First-principles data

[LAK on r2SCAN geometries] a-InGaZnO4 (cooling rate 270 K/ps), O atom (bonded to 1 In, 1 Ga and 1 Zn at 1.83 to 2.10 Å), defect-free, quenched sample 1 (remark: such values missed their lab check; a learned potential made the glass; the sign means little, as η is near 1): nuclear quadrupole coupling constant C_Q of ¹⁷O = -2.23 MHz